Simulation summary

r2SCAN ΔSCF predicts that an In atom (neighbours O at 2.08, 2.14, 2.26, 2.33 and 2.41 Å; H at 1.78 Å; nearest metal Ga at 2.92 Å; 1.78 Å from the defect) at interstitial H (charge -1; as H on metal; nearest metals In at 1.8 Å, Ga at 2.1 Å, In at 2.3 Å, Ga at 3.3 Å and In at 3.4 Å) in a-InGaO (In:Ga = 1:1) (remark: not checked against measurements; a learned potential made the glass; usually not the lowest form at this charge; without the cell's charged background, about 0.2 eV higher per unit of positive charge) has an In 3d chemical shift in binding energy, referenced to the average of all In sites in the defect-free film of -0.46 eV.
HSE06 ΔSCF on r2SCAN geometries gives an In atom (with a share of the trapped electrons; neighbours O at 2.06, 2.20 and 2.25 Å; nearest metal Zn at 2.48 Å; 4.01 Å from the defect) at interstitial H (charge -1; as a hydroxyl; nearest metals Zn at 2.2 Å, Zn at 2.4 Å, In at 2.8 Å, Ga at 2.9 Å and Zn at 3.1 Å) in amorphous InGaZnO4 (remark: not checked against measurements; a learned potential made the glass; metals trap two of the electrons, and in HSE06 such forms are almost never as stable as charge +1; includes a lasting rearrangement of the glass; without the cell's charged background, about 0.2 eV higher per unit of positive charge) an In 3d chemical shift in binding energy, referenced to the average of all In sites in the defect-free film of -0.60 eV.
HSE06 ΔSCF on r2SCAN geometries predicts that an In atom (neighbours O at 2.11, 2.15, 2.20, 2.31 and 2.63 Å; H at 1.75 Å; nearest metal Ga at 3.10 Å; 1.75 Å from the defect) at interstitial H (charge -1; as H on metal; nearest metals In at 1.8 Å, In at 2.0 Å, Ga at 2.8 Å, In at 3.0 Å and In at 3.6 Å) in amorphous In-Ga oxide (In:Ga = 1:2) (remark: not checked against measurements; a learned potential made the glass; usually not the lowest form at this charge; includes a lasting rearrangement of the glass; without the cell's charged background, about 0.2 eV higher per unit of positive charge) has an In 3d chemical shift in binding energy, referenced to the average of all In sites in the defect-free film of -0.02 eV.
HSE06 ΔSCF on r2SCAN geometries predicts that Ag on the In site (AgIn) in bixbyite In2O3 (charge 0, on the In site with 6 O at 2.13 to 2.23 Å, atom: In with 6 O at 2.06 to 2.25 Å, 3.9 Å from the defect) (remark: such values missed their lab check, which had only other elements) has an indium 3d core-electron binding energy minus its value at the same site in the defect-free lattice of -0.19 eV and a ΔE_B(In 3d) relative to the perfect-crystal In site average of -0.18 eV.
r2SCAN ΔSCF predicts that an In atom (with a share of the trapped electrons; neighbours O at 2.06, 2.10 and 2.16 Å; nearest metal In at 2.90 Å; 3.69 Å from the defect) at an O vacancy holding one H (charge -1; as H on metal; the missing O was bonded to 4 In; nearest metals In at 1.8 Å, In at 2.0 Å, In at 2.6 Å, In at 2.8 Å and In at 3.4 Å) in amorphous 4:1:1 indium-gallium-zinc oxide (remark: not checked against measurements; a learned potential made the glass; it may ionize in a larger cell; metals trap two of the electrons, and in HSE06 such forms are almost never as stable as charge +1; without the cell's charged background, about 0.2 eV higher per unit of positive charge) has an In 3d chemical shift in binding energy, referenced to the average of all In sites in the defect-free film of -0.48 eV.
r2SCAN ΔSCF gives an In atom (with a share of the trapped electrons; neighbours O at 2.19, 2.25, 2.25, 2.28 and 2.31 Å; nearest metal Ga at 2.76 Å; 1.67 Å from the defect) at an O vacancy (charge 0; the missing O was bonded to 1 In, 2 Ga and 1 Zn; nearest metals Ga at 1.6 Å, In at 1.7 Å, Ga at 2.5 Å, Zn at 2.6 Å and In at 3.8 Å) in amorphous In-Ga-Zn oxide (In:Ga:Zn = 1:2:1) (remark: not checked against measurements; a learned potential made the glass) an In 3d chemical shift in binding energy, referenced to the average of all In sites in the defect-free film of -0.35 eV.
HSE06 ΔSCF on r2SCAN geometries predicts that an In atom (neighbours O at 2.15, 2.18, 2.18, 2.18 and 2.31 Å; H at 1.89 Å; nearest metal Ga at 3.02 Å; 1.89 Å from the defect) at interstitial H (charge -1; as H on metal; nearest metals In at 1.9 Å, In at 1.9 Å, Zn at 3.0 Å, Ga at 3.3 Å and In at 3.4 Å) in amorphous 2:2:1 indium-gallium-zinc oxide (remark: not checked against measurements; a learned potential made the glass; usually not the lowest form at this charge; without the cell's charged background, about 0.2 eV higher per unit of positive charge) has an In 3d chemical shift in binding energy, referenced to the average of all In sites in the defect-free film of -0.07 eV.
PBEsol ΔSCF on r2SCAN geometries gives interstitial O in zinc-blende InP (F-43m) (charge 0, atom: In with 1 O at 2.09 Å and 3 P at 2.52 to 2.53 Å, 2.1 Å from the defect) (remark: such values missed their lab check, which had only other elements; one k-point can split like atoms by about 0.3 eV) an In 3d core-level shift (CLS) referenced to the ideal bulk crystal of -0.04 eV.
r2SCAN ΔSCF gives an In atom (with a share of the trapped electrons; neighbours O at 2.07, 2.11, 2.16 and 2.29 Å; nearest metal Zn at 2.69 Å; 2.02 Å from the defect) at an O vacancy (charge 0; the missing O was bonded to 2 In and 2 Zn; nearest metals Zn at 1.7 Å, In at 1.8 Å, In at 2.0 Å, Zn at 2.4 Å and Zn at 3.1 Å) in amorphous 5:1:6 indium-gallium-zinc oxide (remark: not checked against measurements; a learned potential made the glass) an In 3d chemical shift in binding energy, referenced to the average of all In sites in the defect-free film of 0.11 eV.
PBEsol ΔSCF on HSE06 geometries gives an In atom (bonded to 4 O at 2.08 to 2.12 Å; 4.0 Å from the defect's centre; 0.8 Å into the amorphous Al2O3 from the interface) at an O vacancy with added H (charge +3; 2.2 Å into the amorphous In3GaZn2O8 from the interface) in a stack of amorphous In3GaZn2O8 capped with amorphous Al2O3 (remark: atoms' shifts narrowly missed their lab check; one small model of the interface; includes a wider rearrangement of the stack; atoms move off their sites; the passivant doesn't stay bonded at the defect; a final state kept from drawing electrons into an empty level; includes this model's interface dipole) a core-level shift (CLS) of In 3d from its mean binding energy inside the pristine (defect-free) amorphous In3GaZn2O8 of 1.48 eV, an initial-state contribution to the In 3d core-level shift relative to the mean line position inside defect-free amorphous In3GaZn2O8 of 1.25 eV and an In 3d binding energy shift arising from final-state effects, relative to the average line inside the amorphous In3GaZn2O8 in the absence of the defect of 0.23 eV.
HSE06 ΔSCF on r2SCAN geometries predicts that an In atom (with a share of the trapped electrons; neighbours O at 2.18, 2.20, 2.28 and 2.43 Å; nearest metal Zn at 2.93 Å; 1.95 Å from the defect) at an O vacancy (charge 0; the missing O was bonded to 1 In and 3 Zn; nearest metals In at 1.9 Å, Zn at 2.0 Å, Zn at 2.5 Å, Zn at 2.6 Å and Zn at 3.3 Å) in a-InZnO (In:Zn = 1:2) (remark: not checked against measurements; a learned potential made the glass; the structure isn't a minimum in HSE06; includes a lasting rearrangement of the glass) has an In 3d chemical shift in binding energy, referenced to the average of all In sites in the defect-free film of -0.36 eV.
r2SCAN ΔSCF predicts that a Ga monovacancy (VGa) in CuAu-I ordered InGaAs2 (In and Ga in alternate (001) planes (the real alloy is mostly random), charge -3, atom: In with 4 As at 2.59 to 2.66 Å, 4.1 Å from the defect) (remark: such values missed their lab check, which had only other elements; one k-point can split like atoms by about 0.3 eV) has an In 3d core-level shift (CLS) referenced to the ideal bulk crystal of -0.74 eV, an initial-state contribution to the In 3d core-level shift relative to the perfect crystal of -0.73 eV and a core-hole screening component of the indium 3d XPS chemical shift vs. the defect-free crystal of -0.01 eV.
LAK ΔSCF on r2SCAN geometries gives an In atom (neighbours O at 2.07, 2.08, 2.25 and 2.26 Å; H at 1.71 Å; nearest metal Zn at 2.96 Å; 1.71 Å from the defect) at an O vacancy holding two H (charge 0; as two H on metals; the missing O was bonded to 2 In and 2 Zn; nearest metals Zn at 2.1 Å, Zn at 2.2 Å, In at 2.2 Å, In at 2.5 Å and Zn at 3.5 Å) in amorphous 1:1:2 indium-gallium-zinc oxide (remark: not checked against measurements; a learned potential made the glass) an In 3d chemical shift in binding energy, referenced to the average of all In sites in the defect-free film of 0.21 eV.
PBEsol ΔSCF on r2SCAN geometries gives In at a substitutional site paired with F in an interstitial position (In_{Si}–F_{i}) in Si (charge 0, atom: In with 1 F at 2.16 Å and 3 Si at 2.48 to 2.50 Å, part of the defect) (remark: such values missed their lab check, which had only other elements; one k-point can split like atoms by about 0.3 eV) an In 3d binding energy minus that of indium substituting for silicon in charge state -1 of 0.83 eV.
LAK ΔSCF on r2SCAN geometries predicts that an In atom (neighbours O at 2.10, 2.21, 2.22, 2.22 and 2.33 Å; H at 1.88 Å; nearest metal Ga at 3.04 Å; 1.88 Å from the defect) at an O vacancy holding two H (charge 0; as two H on metals; the missing O was bonded to 3 In and 1 Ga; nearest metals Ga at 1.9 Å, In at 2.2 Å, In at 2.3 Å, In at 2.5 Å and In at 3.4 Å) in a-InGaO (In:Ga = 2:1) (remark: not checked against measurements; a learned potential made the glass) has an In 3d chemical shift in binding energy, referenced to the average of all In sites in the defect-free film of 0.42 eV.
HSE06 ΔSCF on r2SCAN geometries gives an In atom (neighbours O at 2.09, 2.10, 2.18, 2.27, 2.33 and 2.40 Å; nearest metal Zn at 3.08 Å) in amorphous In-Ga-Zn oxide (In:Ga:Zn = 5:1:3) (defect-free, quenched sample 4) (remark: not checked against measurements; a learned potential made the glass) an In 3d chemical shift in binding energy, referenced to the average of all In sites in the defect-free film of -0.25 eV.